First-principles data

B2 FeAl, under biaxial strain of +2% in the (001) plane, other dimensions fixed; DFT-PBE; average distance from each atom to its closest neighbor 2.530 Å; shortest bond length from Fe to its first coordination sphere 2.530 Å; distance from iron to the furthest atom in its first coordination sphere 2.530 Å
BaSr2Hf3O9 [P4/mmm], on the lattice of BaSr2Ru3O9; optB88-vdW; calculated Eg (direct) 3.885 eV
InGa3Se3S [P3m1], at p = 3 GPa; GW (G₀W₀@PBEsol); calculated Eg 1.43 eV
Ga2AlN2Sb [P3m1]; DFT-PBE; average DOS within approximately ±0.2 eV of the Fermi level 0.192 states/eV per atom
HfTiTa2Si8 [Pm]; DFT-PBEsol; average DOS within approximately ±0.4 eV of the Fermi level 0.414 states/eV per atom
alpha-PbO [P4/nmm]; GW (G₀W₀@PBE); calculated Eg 1.76 eV [experiment: band gap 1.96 eV (α, direct)]
ordered W0.25Mo0.75O3 [Pm]; rVV10; electron effective mass m* 0.96 m_0
Ga3Al2P4As [Cm], ε_[001] = +3%, uniaxial; GLLB-SC (remark: doubtful); electron effective mass m* 0.37 m_0
K2SbNbO6 [P4/mmm]; DFT-PBEsol; a-axis lattice constant 3.987 Å; c 7.939 Å; volumetric mass density 5.117 g/cm³; average distance from each atom to its closest neighbor 2.152 Å
TiCoNi2Al2 [P3m1], +2% biaxial strain in the (0001) plane; DFT-PBE; a-axis lattice constant 4.191 Å; c 5.045 Å; volumetric mass density 6.018 g/cm³; average distance from each atom to its closest neighbor 2.500 Å; shortest bond length from Al to its first coordination sphere 2.505 Å; distance from aluminum to the furthest atom in its first coordination sphere 2.975 Å
HfAg3 [P63/mmc]; DFT (r2SCAN); average DOS within approximately ±0.4 eV of the Fermi level 0.866 states/eV per atom
BaSrMn2O5 [Pmc21], moments aligned ferromagnetically; hybrid DFT (HSE06); net magnetic moment μ 0.89 Bohr magnetons per atom
MnFeTe2 [P-3m1], ε_[0001] = -0.5%, uniaxial; DFT-PBE; calculated Eg 0.00 eV
BaPtSn [P-6m2]; DFT-PBEsol; formation energy -0.74 eV atom⁻¹
InGa2Al3Sb6 [P31m]; DFT-PBE (remark: doubtful: the gap is so narrow that the bands may be inverted); electron effective mass m* 0.03 m_0
LaAgTa2O7 [I-4m2]; HSEsol; calculated Eg 2.65 eV
ordered SnS1.75Te0.25 [R3m]; DFT (LDA); formation energy -0.45 eV atom⁻¹
ordered Hf0.6Zr0.4S2 [C2/m]; HSE06@PBE; calculated Eg 1.66 eV
WReS2Se2 [P3m1]; optB88-vdW; formation energy -0.53 eV atom⁻¹
CrMoN2 [P-6m2], at the lattice parameters of TiMoN2; DFT-PBEsol; average distance from each atom to its closest neighbor 2.116 Å; mean distance d_avg of the 6 nearest atoms from the Cr site 2.106 Å
HfTe2 [P63/mmc]; rev-vdW-DF2; a-axis lattice constant 3.889 Å; c 13.85 Å; volumetric mass density 7.939 g/cm³; average distance from each atom to its closest neighbor 2.902 Å
MgCdZn2Te4 [P3m1]; DFT-PBE; frequency of the lowest Γ-point optical mode (negative values denote imaginary frequencies) 25.56 cm⁻¹
ordered Al0.5Ga0.5N [P3m1], (11-20)-plane biaxial strain: -2%; DFT (r2SCAN); energy relative to the unstrained structure 11.46 meV per atom; mean biaxial stress (tension positive) -8.453 GPa
BVO4 [Cmmm]; SevenNet-0 (machine-learned potential); frequency of the lowest Γ-point optical mode (negative values denote imaginary frequencies) -618.3 cm⁻¹
WSSe [P-6m2], (0001)-plane biaxial strain: -3%; vdW-DF-cx; mean atomic volume 18.1 Å³ per atom
TaNbC2 [P-6m2], on the lattice of TaNbN2; LDA+SOC; average DOS within approximately ±0.2 eV of the Fermi level 0.502 states/eV per atom; Fermi velocity averaged over the Fermi surface 4.485 10⁵ m/s
TiMoRu3Co3 [P-4m2]; MACE-MPA-0 (machine-learned potential); elastic tensor component C44 126.2 GPa; isotropic Poisson ratio (VRH) 0.305; polycrystalline longitudinal sound velocity 6.068 km/s; speed of sound (shear waves, polycrystal) 3.214 km/s; ΘD (elastic) 453.2 K
MgGeN2 [P3m1]; PET-OMat-S (machine-learned potential); bulk modulus 125 GPa
ThLa [Pm-3m]; WC; calculated Eg 0.00 eV
SnSi5Ge6 [Pmm2]; revPBE (remark: doubtful: the gap is so narrow that the bands may be inverted); electron effective mass m* 0.27 m_0
ordered Ge0.25Sn0.75O [P4mm]; vdW-DF-cx; electron effective mass m* 0.25 m_0
V2MnNi [P4/mmm]; SevenNet-l3i5 (machine-learned potential); elastic tensor component C44 51.88 GPa; isotropic Poisson ratio (VRH) 0.371; polycrystalline longitudinal sound velocity 5.620 km/s; speed of sound (shear waves, polycrystal) 2.541 km/s; ΘD (elastic) 368.6 K